Compound	Symmetry	System	Theory	Remark	Result	expt.
rhombohedral iridium trifluoride	R-3c	-	DFT (PBEsol)	-	a-axis length 4.939 Å; unit-cell parameter c 13.74 Å; density 8.556 g cm⁻³; average nearest-neighbor distance 2.007 Å	a = 4.93, c = 13.83 Å (VF3 type)
tetragonal Ti4CoGa3	P4/mmm	-	PET-OMat-S (machine-learned potential)	-	V/N 15.1 Å3/atom	-
monoclinic Li4CdN2	C2/m	+2.4% biaxial strain in the (0001) plane, other dimensions held	DFT (PBEsol)	-	absorption edge at α = 10 μm⁻¹ 1.977 eV; reflectivity R(λ = 589 nm) 32.37 %; 589 nm refractive index 3.486; 193 nm refractive index 1.451; 193 nm extinction coefficient 1.238	-
LaY2B6	R-3m	+2% biaxial strain in the (0001) plane	mBEEF	-	density of electronic states g(E) within roughly 0.2 eV on either side of the Fermi level 0.420 states/eV per atom; average of the two in-plane principal stresses (tension taken as positive) 4.050 GPa	-
rhombohedral MgCdScN	R3m	-	DFT (r2SCAN)	-	formation energy -0.23 eV/atom	-
SnTa2Te5Se	Cm	-	r²SCAN+rVV10	-	V/N 28.5 Å3/atom	-
monoclinic C7H8S	P21	+3.6% biaxial strain in the (010) plane	rVV10	-	V/N 10.4 Å3/atom	-
orthorhombic BaPdSn2	Cmcm	-	DFT (r2SCAN)	-	density of electronic states g(E) within roughly 0.2 eV on either side of the Fermi level 0.504 states/eV per atom	-
CsRb3Pb2Sb4	Amm2	on the lattice of CsRb3Pt2Sb4	TASK	doubtful	density of electronic states g(E) within roughly 0.2 eV on either side of the Fermi level 0.717 states/eV per atom	-
trigonal CaGe2S3	P-3m1	-	DFT (r2SCAN)	-	formation energy -0.88 eV/atom	-
hexagonal Si2Ge	P63/mmc	-	DFT (r2SCAN)	-	density 4.425 g cm⁻³; average nearest-neighbor distance 2.578 Å; a-axis length 4.653 Å; unit-cell parameter c 5.156 Å; average distance from the Si site to its first coordination shell 2.880 Å	-
trigonal Ti5Mo	P-3m1	-	MS0	-	formation energy 0.05 eV/atom	-